Q: What does r²SCAN molecular dynamics give for the recoil ejection of MoO from the surface of monolayer MoS2 with an areal density of 0.7 nm⁻² of O substituted on the S sublattice (19.47 eV outward normal kick, whole MoO moiety with shared ligands, anchored by 5 Mo-S and 2 O-Mo bonds, Mo 1.63 Å below the highest atom, 1.40 nm² cell, 0 K, 1 trajectory)?
A: The normal kinetic energy of MoO at 98.91 fs is 4.42 eV, the normal kinetic energy of MoO at 118.22 fs is 3.60 eV, the normal kinetic energy of MoO at 140.23 fs is 2.57 eV, the normal kinetic energy of MoO at 166.65 fs is 1.62 eV, the normal kinetic energy of MoO at 199.31 fs is 1.08 eV and the normal kinetic energy of MoO at 238.52 fs is 0.79 eV.